First-principles data

PBE+D3(BJ) gives a sheet of TiSnSe4 (C2/m) (2 layers) a ⟨d$_{NN}$⟩ of 2.591 Å, an out-of-plane distance between the outermost atoms of 9.210 Å and a mean interlayer d-spacing of 6.004 Å.
GGA-PBEsol predicts that the point defect $\mathrm{V_{N}}$[0] (next to 3 Si) in ordered Ge$_{1.5}$Si$_{1.5}$N$_4$ (R3, no. 146) (28-atom supercell) has a calculated largest spacing between adjacent energy levels near the Fermi level of 1.619 eV and a calculated E$_{LUMO}$ − E$_{HOMO}$ of 0.000 eV.